{"formula": "aqueous [Ce(C8H4O4)(H2O)8]⁺", "case": "tricapped trigonal prismatic, doublet, ligand bound by 1 carboxyl O; ligand, in any protonation state: phthalate", "xc": "B3LYP-D4/C-PCM with 12 explicit outer waters", "average Ce–O(carboxyl) bond length [Å]": 2.470, "mean Ce–O(water) bond distance [Å]": 2.637, "number of H-bonds donated to outer-shell waters": 11, "number of HOH···solute hydrogen bonds from the outer waters": 8}